DFT results

methylated amorphous SiO2 with 2.8 Si-CH3/nm² and 1.4 OH/nm² (model of SiOCH), reaction O-H* + SiH4 → O-SiH3* + H2, supercell area 1.45 nm², p_gas = 10 Pa
functional: transition-state theory on rev-vdW-DF2//r2SCAN+rVV10
remark: this method missed its lab check on sticking probabilities; one patch of a glass that a learned potential made; the slab may have a lower form
activation energy of the reaction from the adsorbed state, from the local Arrhenius slope at 250 °C: 1.54 eV
log10 k_fwd (k_fwd in s⁻¹, adsorbed reactant) at 250 °C: -3.4
log10(k_−1/s⁻¹) for the reverse step at 250 °C: -12.5
log10 of the reactive uptake coefficient at 250 °C: -15.5